Computed values

Compound  Symmetry  System  Functional  Remark  Result
YMnCoGe2  I-4m2  -  r²SCAN  doubtful: it includes the strain energy of another functional's geometry  formation enthalpy -0.55 eV atom⁻¹
Mo2VReTe8  Imm2  -2% biaxial strain in the (010) plane  PBEsol+DMFT  -  long-time d-shell moment in the paramagnet (maximum over sites) 0.000 μB; instantaneous d-shell moment (maximum over sites) 1.903 μB
MnRu2PdCo2  P4mm  on the lattice of MnFe2PdCo2  rVV10  -  magnetic moment 1.09 μB/atom
Hf4CP  I41md  -  r2SCAN+rVV10  -  V/N 18.5 Å³ per atom
PdAuSn6  R-3  -  SevenNet-0 (machine-learned potential)  -  V/N 25.6 Å³ per atom
Cd5ZnS2Te4  Cm  +3% biaxial strain in the (001) plane, other dimensions held  MN15  -  theoretical VBM–CBM gap 2.04 eV
Fe6Al2PN  C2/m  -  r²SCAN  -  formation enthalpy -0.02 eV atom⁻¹
CuTlTe2  I-42d  -  r²SCAN  -  a-axis length 6.305 Å; unit-cell parameter c 12.65 Å; ρ 6.907 g/cc; average distance from each atom to its closest neighbor 2.660 Å; shortest Te nearest-neighbour distance 2.576 Å; maximum first-shell bond length around tellurium 2.576 Å
C6H8N10O10  P-1  biaxial ε∥ = -1.6%, (010) plane  r2SCAN+D3(BJ)  -  strain energy Es 0.650 meV atom⁻¹; mean in-plane stress (negative in compression) -0.676 GPa
Cs6TeSO8F2  F-43m  -  r²SCAN  -  theoretical Eg (direct) 2.921 eV
V2Pt3S4Se6  P3m1  -1.5% biaxial strain in the (0001) plane  HSE06+D3(BJ)  -  max. atomic spin moment ms 1.349 μB
La2Y3ScSe9  P3m1  -  HSE06  -  ρ 5.283 g/cc; average distance from each atom to its closest neighbor 2.865 Å; a-axis length 4.575 Å; unit-cell parameter c 22.55 Å; mean first-shell distance at the Se site 3.194 Å
CoIrAl  F-43m  spins parallel  GGA-PBEsol  -  a-axis length 5.701 Å; ρ 9.969 g/cc; average distance from each atom to its closest neighbor 2.469 Å
HfTiPt9In  I4/mmm  -  r²SCAN  -  V/N 15.8 Å³ per atom
Si2C3  C2/m  uniaxial [100] strain of -1%  r²SCAN  -  electron effective mass 0.57 m_e
Pb3S2Te  C2/m  C2/m site ordering  AM05  doubtful  electron effective mass 0.15 m_e